Simulation summary

ordered K0.5Li0.5AuS in Amm2, orthorhombic, -0.8% (001) biaxial strain / PBE / unit-cell parameter b: 5.824 Å / unit cell dimension c: 8.515 Å / mass per unit volume: 5.291 g/cc / avg. NN distance rNN: 2.512 Å / minimum first-shell coordination distance d_min of K: 3.033 Å / distance from K to its farthest first-shell neighbor: 3.745 Å
Pd2HgNiO4 in C2/m, monoclinic / revTPSS / average DOS within approximately ±0.2 eV of the Fermi level: 0.380 states/eV per atom